Simulation summary

| compound | symmetry | case | theory | result |
|---|---|---|---|---|
| Al4CN2O | I-42m | - | DD-r²SCANH | calculated maximum gap around the Fermi energy 3.855 eV; calculated energy gap between occupied and unoccupied states 3.855 eV |
| Pt5Se8Te2 | P-3m1 | neutral Se-on-Pt antisite (site 1 of 3), 45-atom cell, from the pure elements | rVV10 | E_f 1.38 eV |
| Al₄Ga₃P₆Sb | No. 160 | neutral antimony antisite on the phosphorus site (Sb_P) (site 4 of 6), 42-atom cell | r²SCAN | average outward relaxation of the first-neighbor shell around the defect 0.188 Å; maximum atomic displacement in the host lattice 0.193 Å |
| InNiCoSb | No. 51 | - | SevenNet-0 (machine-learned potential) | volume 17.3 Å³ per atom |